Simulation summary

| Crystal | Space group | Theory | Result |
|---|---|---|---|
| HfRh₆Sn | P4/mmm, no. 123 | PET-OMat-S (machine-learned potential) | stiffness matrix element C44 125.1 GPa; ν_VRH 0.302; aggregate compressional wave velocity V_P 5.095 km/s; isotropic aggregate V_S 2.713 km/s; Debye temperature from elastic constants 362.6 K |
| InAlPAs | P3m1 | SevenNet-l3i5 (machine-learned potential) | stiffness matrix element C44 27.65 GPa; ν_VRH 0.279; H_V (empirical estimate) 4.870 GPa; aggregate compressional wave velocity V_P 5.067 km/s; isotropic aggregate V_S 2.806 km/s; Debye temperature from elastic constants 317.9 K |
| cristobalite-like germanium(IV) selenide | I4̄2d, no. 122 | PET-MAD-S 1.6 (machine-learned potential) | stiffness matrix element C44 23.22 GPa; ν_VRH 0.225; aggregate compressional wave velocity V_P 2.978 km/s; isotropic aggregate V_S 1.773 km/s; Debye temperature from elastic constants 192.3 K |
| SrCd₂N₂ | P3̄m1, no. 164 | PBEsol | stiffness matrix element C44 61.05 GPa; ν_VRH 0.268; aggregate compressional wave velocity V_P 4.960 km/s; isotropic aggregate V_S 2.794 km/s; Debye temperature from elastic constants 365.1 K |
| Ti2SiCrC4 | P3m1 | MACE-MPA-0 (machine-learned potential) | stiffness matrix element C44 53.18 GPa; ν_VRH 0.321; aggregate compressional wave velocity V_P 7.801 km/s; isotropic aggregate V_S 4.009 km/s; Debye temperature from elastic constants 587.4 K |
| Mg₅HgS₄Se₂ | P3m1, no. 156 | SevenNet-0 (machine-learned potential) | stiffness matrix element C44 13.99 GPa; ν_VRH 0.353; aggregate compressional wave velocity V_P 4.509 km/s; isotropic aggregate V_S 2.150 km/s; Debye temperature from elastic constants 246.1 K |
| Au₂CuIn₄ | R3̄m, no. 166 | PET-OMat-S (machine-learned potential) | stiffness matrix element C44 21.18 GPa; ν_VRH 0.399; aggregate compressional wave velocity V_P 2.953 km/s; isotropic aggregate V_S 1.212 km/s; Debye temperature from elastic constants 143.8 K |
| In₂PbC | P6₃/mmc, no. 194 | PET-OMAD-S (machine-learned potential) | stiffness matrix element C44 13.02 GPa; ν_VRH 0.320; aggregate compressional wave velocity V_P 3.270 km/s; isotropic aggregate V_S 1.683 km/s; Debye temperature from elastic constants 204.5 K |
| Cd4SnSiO8 | P3m1 | SevenNet-l3i5+D3(BJ) (machine-learned potential) | stiffness matrix element C44 26.03 GPa; ν_VRH 0.405; aggregate compressional wave velocity V_P 4.441 km/s; isotropic aggregate V_S 1.772 km/s; Debye temperature from elastic constants 245.9 K |
| TaW₄Cr₄ | I4/mmm, no. 139 | SevenNet-0 (machine-learned potential) | stiffness matrix element C44 39.52 GPa; ν_VRH 0.432; aggregate compressional wave velocity V_P 4.713 km/s; isotropic aggregate V_S 1.635 km/s; Debye temperature from elastic constants 227.8 K |
| ZnHfO3 | R3c | PBEsol | stiffness matrix element C44 79.75 GPa; isotropic aggregate V_S 3.054 km/s; Debye temperature from elastic constants 451.9 K; harmonic average of the effective mass of holes over crystal directions 2.775 m_0 |
| InAlSbAs | P3m1, no. 156 | PBEsol | stiffness matrix element C44 20.94 GPa; ν_VRH 0.292; H_V (empirical estimate) 3.966 GPa; aggregate compressional wave velocity V_P 4.269 km/s; isotropic aggregate V_S 2.316 km/s; Debye temperature from elastic constants 251.3 K |